{"formula": "Ge1 In2 O7 Sn1", "sg": "Cm", "xc": "PBE", "formation energy per atom [eV per atom]": -1.5}
{"formula": "Co1 Fe1 Pt1", "sg": "C2/m", "case": "+2% biaxial strain in the (100) plane", "xc": "LDA", "computed bandgap [eV]": 0.0}
{"formula": "Ge2 Pb2 Sc1 Ta1", "sg": "C2", "case": "+1.5% biaxial strain in the (100) plane", "xc": "PBE", "electronic density of states near the Fermi level (within about 0.2 eV) [states/eV per atom]": 0.462, "energy relative to the unstrained structure [meV atom⁻¹]": 4.851, "mean in-plane stress (negative in compression) [GPa]": 2.399}
{"formula": "ZrTi3O8", "sg": "P1", "case": "-1% biaxial strain in the (001) plane", "xc": "PBE", "cell parameter a [Å]": 3.843, "b lattice parameter [Å]": 5.621, "c-axis lattice parameter [Å]": 7.772, "mass density [g/cm³]": 4.066, "avg. NN distance rNN [Å]": 1.931, "minimum distance from O to its nearest neighbors [Å]": 1.875}
{"formula": "Ge1 Hf1 N8 Si4", "sg": "R3m", "xc": "GFN1-xTB (tight binding)", "hole effective mass mh* harmonically averaged over directions [m_0]": 1.052}
{"formula": "Ca2 Cl2 Cu1 O2", "sg": "I4/mmm", "xc": "TPSS", "electronic density of states near the Fermi level (within about 0.2 eV) [states/eV per atom]": 0.122}
{"formula": "N1 Te1 Zr2", "sg": "Pmm2", "case": "-3% biaxial strain in the (100) plane", "xc": "PBE", "volume per atom [Å³/atom]": 18}
{"formula": "O3 Sn1 Sr1", "sg": "Imma", "case": "-0.75% biaxial strain in the (001) plane", "xc": "MACE-MPA-0+D3(BJ) (machine-learned potential)", "energy relative to the unstrained structure [meV atom⁻¹]": 1.245, "mean in-plane stress (negative in compression) [GPa]": -2.002}